Simulation summary

NbO(AsO4) (Pna21) / r2SCAN shifted to the HSE06 gap / photon energy hν at the 1 per micron onset of direct absorption 4.44 eV / theoretical onset energy in excess of the band gap E_g 0.04 eV / photon energy hν at the 10 per micron onset of direct absorption 4.88 eV / direct absorption coefficient at 589 nm 0.00 per μm / ideal solar cell efficiency η (thickness L = 0.5 μm, direct absorption) 0.0 %
C₂₆H₂₂Ag₂F₁₄O₄S₂ (P1̄) / r2SCAN+rVV10 shifted to the HSE06 gap / photon energy hν at the 1 per micron onset of direct absorption 4.34 eV / theoretical onset energy in excess of the band gap E_g 0.04 eV / photon energy hν at the 10 per micron onset of direct absorption 4.63 eV / direct absorption coefficient at 589 nm 0.00 per μm / ideal solar cell efficiency η (thickness L = 0.5 μm, direct absorption) 0.0 %
Ca2ScInO5 (Cmc21) / r2SCAN shifted to the HSE06 gap / photon energy hν at the 1 per micron onset of direct absorption 4.67 eV / theoretical onset energy in excess of the band gap E_g 0.36 eV / photon energy hν at the 10 per micron onset of direct absorption 5.44 eV / direct absorption coefficient at 589 nm 0.00 per μm / ideal solar cell efficiency η (thickness L = 0.5 μm, direct absorption) 0.0 %
weberite-type Na₂NiInF₇ (Pnma) / r2SCAN+U shifted to the HSE06 gap / photon energy hν at the 1 per micron onset of direct absorption 6.36 eV / theoretical onset energy in excess of the band gap E_g 0.97 eV / photon energy hν at the 10 per micron onset of direct absorption 7.33 eV / direct absorption coefficient at 589 nm 0.00 per μm / ideal solar cell efficiency η (thickness L = 0.5 μm, direct absorption) 0.0 %
AgCuPO4 (Pbca) / r2SCAN shifted to the HSE06 gap / photon energy hν at the 1 per micron onset of direct absorption 3.18 eV / theoretical onset energy in excess of the band gap E_g 0.03 eV / photon energy hν at the 10 per micron onset of direct absorption 3.24 eV / direct absorption coefficient at 589 nm 0.00 per μm / ideal solar cell efficiency η (thickness L = 0.5 μm, direct absorption) 2.9 %
NaAlAs₂O₇ (P2₁/c) / r2SCAN shifted to the HSE06 gap / photon energy hν at the 1 per micron onset of direct absorption 5.52 eV / theoretical onset energy in excess of the band gap E_g 0.32 eV / photon energy hν at the 10 per micron onset of direct absorption 6.49 eV / direct absorption coefficient at 589 nm 0.00 per μm / ideal solar cell efficiency η (thickness L = 0.5 μm, direct absorption) 0.0 %
C₆H₆ClN₃O₂ (Pc) / r2SCAN+rVV10 shifted to the HSE06 gap / photon energy hν at the 1 per micron onset of direct absorption 4.15 eV / theoretical onset energy in excess of the band gap E_g 0.00 eV / photon energy hν at the 10 per micron onset of direct absorption 4.41 eV / direct absorption coefficient at 589 nm 0.00 per μm / ideal solar cell efficiency η (thickness L = 0.5 μm, direct absorption) 0.0 %
CoMnV4O12 (P1) / r2SCAN+U shifted to the HSE06 gap / photon energy hν at the 1 per micron onset of direct absorption 2.80 eV / theoretical onset energy in excess of the band gap E_g 0.04 eV / photon energy hν at the 10 per micron onset of direct absorption 3.04 eV / direct absorption coefficient at 589 nm 0.00 per μm / ideal solar cell efficiency η (thickness L = 0.5 μm, direct absorption) 6.8 %
Tl₃As₂F₉ (P3̄m1) / r2SCAN shifted to the HSE06 gap / photon energy hν at the 1 per micron onset of direct absorption 4.36 eV / theoretical onset energy in excess of the band gap E_g 0.76 eV / photon energy hν at the 10 per micron onset of direct absorption 4.46 eV / direct absorption coefficient at 589 nm 0.00 per μm / ideal solar cell efficiency η (thickness L = 0.5 μm, direct absorption) 0.0 %
CsLi(NH₂)₂ (P6₂22) / r2SCAN shifted to the HSE06 gap / photon energy hν at the 1 per micron onset of direct absorption 3.80 eV / theoretical onset energy in excess of the band gap E_g 0.13 eV / photon energy hν at the 10 per micron onset of direct absorption 5.47 eV / direct absorption coefficient at 589 nm 0.00 per μm / ideal solar cell efficiency η (thickness L = 0.5 μm, direct absorption) 0.3 %
Sr4(BO3)2(O2) (P-1) / r2SCAN shifted to the HSE06 gap / photon energy hν at the 1 per micron onset of direct absorption 5.57 eV / theoretical onset energy in excess of the band gap E_g 0.69 eV / photon energy hν at the 10 per micron onset of direct absorption 6.92 eV / direct absorption coefficient at 589 nm 0.00 per μm / ideal solar cell efficiency η (thickness L = 0.5 μm, direct absorption) 0.0 %
La2CuO4 (Cmce) / r2SCAN shifted to the HSE06 gap / photon energy hν at the 1 per micron onset of direct absorption 3.49 eV / theoretical onset energy in excess of the band gap E_g 0.22 eV / photon energy hν at the 10 per micron onset of direct absorption 3.60 eV / direct absorption coefficient at 589 nm 0.00 per μm / ideal solar cell efficiency η (thickness L = 0.5 μm, direct absorption) 1.2 %
Li₂CdSiS₄ (I4̄) / r2SCAN shifted to the HSE06 gap / photon energy hν at the 1 per micron onset of direct absorption 4.52 eV / theoretical onset energy in excess of the band gap E_g 0.17 eV / photon energy hν at the 10 per micron onset of direct absorption 4.97 eV / direct absorption coefficient at 589 nm 0.00 per μm / ideal solar cell efficiency η (thickness L = 0.5 μm, direct absorption) 0.0 %
orthorhombic MgGeN2 (Pna21) / r2SCAN shifted to the HSE06 gap / photon energy hν at the 1 per micron onset of direct absorption 4.21 eV / theoretical onset energy in excess of the band gap E_g 0.07 eV / photon energy hν at the 10 per micron onset of direct absorption 4.99 eV / direct absorption coefficient at 589 nm 0.00 per μm / ideal solar cell efficiency η (thickness L = 0.5 μm, direct absorption) 0.0 %
Cs₃Pb₂CuF₉ (C2/m) / r2SCAN shifted to the HSE06 gap / photon energy hν at the 1 per micron onset of direct absorption 4.21 eV / theoretical onset energy in excess of the band gap E_g 0.56 eV / photon energy hν at the 10 per micron onset of direct absorption 4.96 eV / direct absorption coefficient at 589 nm 0.00 per μm / ideal solar cell efficiency η (thickness L = 0.5 μm, direct absorption) 0.2 %
K₂TlCrCl₆ (P2₁/c) / r2SCAN+U+rVV10 shifted to the HSE06 gap / photon energy hν at the 1 per micron onset of direct absorption 3.40 eV / theoretical onset energy in excess of the band gap E_g 0.02 eV / photon energy hν at the 10 per micron onset of direct absorption 3.42 eV / direct absorption coefficient at 589 nm 0.00 per μm / ideal solar cell efficiency η (thickness L = 0.5 μm, direct absorption) 1.5 %
Ca₃WO₆ (R3̄) / r2SCAN shifted to the HSE06 gap / photon energy hν at the 1 per micron onset of direct absorption 5.03 eV / theoretical onset energy in excess of the band gap E_g 0.13 eV / photon energy hν at the 10 per micron onset of direct absorption 5.26 eV / direct absorption coefficient at 589 nm 0.00 per μm / ideal solar cell efficiency η (thickness L = 0.5 μm, direct absorption) 0.0 %
Fe(H2PO2)3 (R-3) / r2SCAN+rVV10 shifted to the HSE06 gap / photon energy hν at the 1 per micron onset of direct absorption 4.20 eV / theoretical onset energy in excess of the band gap E_g 0.10 eV / photon energy hν at the 10 per micron onset of direct absorption 4.92 eV / direct absorption coefficient at 589 nm 0.00 per μm / ideal solar cell efficiency η (thickness L = 0.5 μm, direct absorption) 0.0 %
CsRb₂I₃ (P3̄m1) / r2SCAN+rVV10 shifted to the HSE06 gap / photon energy hν at the 1 per micron onset of direct absorption 4.95 eV / theoretical onset energy in excess of the band gap E_g 0.02 eV / photon energy hν at the 10 per micron onset of direct absorption 5.59 eV / direct absorption coefficient at 589 nm 0.00 per μm / ideal solar cell efficiency η (thickness L = 0.5 μm, direct absorption) 0.0 %
BaGa₂I₈ (C2/m) / r2SCAN+rVV10 shifted to the HSE06 gap / photon energy hν at the 1 per micron onset of direct absorption 3.09 eV / theoretical onset energy in excess of the band gap E_g 0.17 eV / photon energy hν at the 10 per micron onset of direct absorption 3.61 eV / direct absorption coefficient at 589 nm 0.00 per μm / ideal solar cell efficiency η (thickness L = 0.5 μm, direct absorption) 3.7 %
KCdAu₃(CN)₆ (P312) / r2SCAN shifted to the HSE06 gap / photon energy hν at the 1 per micron onset of direct absorption 2.97 eV / theoretical onset energy in excess of the band gap E_g 0.00 eV / photon energy hν at the 10 per micron onset of direct absorption 3.15 eV / direct absorption coefficient at 589 nm 0.00 per μm / ideal solar cell efficiency η (thickness L = 0.5 μm, direct absorption) 4.9 %
C₁₃H₈O₃S (C2/c) / r2SCAN+rVV10 shifted to the HSE06 gap / photon energy hν at the 1 per micron onset of direct absorption 3.73 eV / theoretical onset energy in excess of the band gap E_g 0.09 eV / photon energy hν at the 10 per micron onset of direct absorption 3.82 eV / direct absorption coefficient at 589 nm 0.00 per μm / ideal solar cell efficiency η (thickness L = 0.5 μm, direct absorption) 0.5 %
C10H8Cl2N2S2Si (P-1) / r2SCAN+rVV10 shifted to the HSE06 gap / photon energy hν at the 1 per micron onset of direct absorption 3.51 eV / theoretical onset energy in excess of the band gap E_g 0.04 eV / photon energy hν at the 10 per micron onset of direct absorption 3.89 eV / direct absorption coefficient at 589 nm 0.00 per μm / ideal solar cell efficiency η (thickness L = 0.5 μm, direct absorption) 1.2 %
Rb₃Tl₃CrCl₈ (C2/m) / r2SCAN+U+rVV10 shifted to the HSE06 gap / photon energy hν at the 1 per micron onset of direct absorption 4.85 eV / theoretical onset energy in excess of the band gap E_g 1.69 eV / photon energy hν at the 10 per micron onset of direct absorption 6.24 eV / direct absorption coefficient at 589 nm 0.00 per μm / ideal solar cell efficiency η (thickness L = 0.5 μm, direct absorption) 0.5 %
CdInPuCl₆ (P3̄1c) / r2SCAN+rVV10 shifted to the HSE06 gap / photon energy hν at the 1 per micron onset of direct absorption 3.28 eV / theoretical onset energy in excess of the band gap E_g 0.20 eV / photon energy hν at the 10 per micron onset of direct absorption 5.48 eV / direct absorption coefficient at 589 nm 0.00 per μm / ideal solar cell efficiency η (thickness L = 0.5 μm, direct absorption) 1.2 %
FrClF₄ (C2/c) / r2SCAN shifted to the HSE06 gap / photon energy hν at the 1 per micron onset of direct absorption 5.81 eV / theoretical onset energy in excess of the band gap E_g 0.09 eV / photon energy hν at the 10 per micron onset of direct absorption 6.59 eV / direct absorption coefficient at 589 nm 0.00 per μm / ideal solar cell efficiency η (thickness L = 0.5 μm, direct absorption) 0.0 %
LiSnAsF₆ (P3) / r2SCAN+rVV10 shifted to the HSE06 gap / photon energy hν at the 1 per micron onset of direct absorption 5.35 eV / theoretical onset energy in excess of the band gap E_g 0.16 eV / photon energy hν at the 10 per micron onset of direct absorption 5.51 eV / direct absorption coefficient at 589 nm 0.00 per μm / ideal solar cell efficiency η (thickness L = 0.5 μm, direct absorption) 0.0 %
C₁₂H₁₂N₄O₂S (P1̄) / r2SCAN+rVV10 shifted to the HSE06 gap / photon energy hν at the 1 per micron onset of direct absorption 3.00 eV / theoretical onset energy in excess of the band gap E_g 0.03 eV / photon energy hν at the 10 per micron onset of direct absorption 3.13 eV / direct absorption coefficient at 589 nm 0.00 per μm / ideal solar cell efficiency η (thickness L = 0.5 μm, direct absorption) 4.5 %
KErMgCl₆ (P3̄1c) / r2SCAN+rVV10 shifted to the HSE06 gap (remark: 4f levels left out) / photon energy hν at the 1 per micron onset of direct absorption 6.97 eV / theoretical onset energy in excess of the band gap E_g 0.07 eV / photon energy hν at the 10 per micron onset of direct absorption 7.06 eV / direct absorption coefficient at 589 nm 0.00 per μm / ideal solar cell efficiency η (thickness L = 0.5 μm, direct absorption) 0.0 %
Ba₃DyInS₆ (R3̄c) / r2SCAN+rVV10 shifted to the HSE06 gap (remark: 4f levels left out) / photon energy hν at the 1 per micron onset of direct absorption 3.70 eV / theoretical onset energy in excess of the band gap E_g 0.23 eV / photon energy hν at the 10 per micron onset of direct absorption 3.82 eV / direct absorption coefficient at 589 nm 0.00 per μm / ideal solar cell efficiency η (thickness L = 0.5 μm, direct absorption) 0.5 %
C₁₂H₁₇NOZn (P1̄) / r2SCAN+rVV10 shifted to the HSE06 gap / photon energy hν at the 1 per micron onset of direct absorption 2.92 eV / theoretical onset energy in excess of the band gap E_g 0.06 eV / photon energy hν at the 10 per micron onset of direct absorption 2.97 eV / direct absorption coefficient at 589 nm 0.00 per μm / ideal solar cell efficiency η (thickness L = 0.5 μm, direct absorption) 5.4 %
Bi₂SnF₈ (C2/m) / r2SCAN shifted to the HSE06 gap + spin-orbit coupling / photon energy hν at the 1 per micron onset of direct absorption 5.02 eV / theoretical onset energy in excess of the band gap E_g 0.36 eV / photon energy hν at the 10 per micron onset of direct absorption 5.15 eV / direct absorption coefficient at 589 nm 0.00 per μm / ideal solar cell efficiency η (thickness L = 0.5 μm, direct absorption) 0.0 %